Computed values

crystal & space group & case & functional & remark & result & expt. \\
\hline
tetragonal C1 Fe2 Ga2 Y1 & P4/mmm, tetragonal & - & HSE06 & - & formation energy 0.0 eV per atom & - \\
InAlSe2 & I4/mcm & - & MS2 & - & density of states within about 0.4 eV of the Fermi level 0.111 states/eV per atom & - \\
Pb5S4Te & C2/m & - & HSEsol & doubtful & hole mass (harmonic mean over directions) 0.130 m_e & - \\
ZrS3 & P21/m & +3% uniaxial strain along [010], other dimensions held & GLLB-SC & - & theoretical smallest direct gap 2.497 eV & unstrained ZrS3 (ZrSe3 type, P21/m): smallest direct gap = 2.57 eV (single crystal, E perpendicular to b, optical absorption) \\
rhombohedral ordered In$_{0.2}$Ga$_{0.8}$P$_{0.4}$As$_{0.6}$ & R3m, rhombohedral & +2.4% (0001) biaxial strain & GFN1-xTB (tight binding) & - & energy relative to the unstrained cell 10.39 meV/atom; mean in-plane stress, positive in tension 2.844 GPa & - \\
orthorhombic Ir2 La2 Ni1 & Immm, orthorhombic & +4.5% biaxial strain in (001), no Poisson relaxation & PBEsol & - & density of states within about 0.2 eV of the Fermi level 0.544 states/eV per atom; energy relative to the unstrained cell 69.67 meV/atom; mean in-plane stress, positive in tension 10.77 GPa & - \\
trigonal Cd1 Mg2 Te6 Zn3 & P3m1, trigonal & - & r2SCAN & - & electron effective mass 0.15 electron masses & - \\
antifluorite Ca$_2$Sn & - & - & PBEsol & - & theoretical smallest direct gap 0.656 eV & Ca2Sn (PbCl2 type, Pnma): band gap = 0.9 eV \\
tetragonal As3 Bi1 Ca4 K4 & I4mm, tetragonal & - & PBEsol & - & highest zone-centre vibration of the computed cell 246.1 cm⁻¹; energy of mixing from KCaAs and KCaBi in the P4/nmm structure 7.852 meV/atom & - \\
tetragonal Cr2 Lu1 Si2 & I4/mmm, tetragonal & - & PET-OMat-S (machine-learned potential) & - & volume 15 Å³ per atom & - \\
cubic Pt1 Sb2 & Fm-3m, cubic & - & r2SCAN & - & lowest optical phonon at the zone centre (negative if imaginary) 105.5 cm⁻¹ & - \\
delafossite AgAlO2 & R-3m & - & r2SCAN & - & lowest optical phonon at the zone centre (negative if imaginary) 96.70 cm⁻¹; mean lattice thermal conductivity at 300 K 46.02 W/(m K); lattice thermal conductivity across the c axis at 300 K 49.10 W/(m K); lattice thermal conductivity along the c axis at 300 K 39.87 W/(m K); mean lattice thermal conductivity at 300 K with a single isotope of each element 46.60 W/(m K) & - \\